DFT results

PdNi3P2 in P-62m was studied in DFT-r2SCAN (remark: the crystal is unstable), where its energy released in the reaction with solid sulfur equals 1.24 eV per S atom.
Within DFT-r2SCAN, AlPt8Fe3 in P2/m is found to have an energy released in the reaction with solid sulfur of 0.83 eV per S atom and a first-step mass gain due to S uptake of 5.5 %.